Crystal, Symmetry, Functional, Energy separation ΔE to the next valence band [eV]
Cs(H2SeO3)(HSeO3), P1, DFT (r2SCAN), 0.24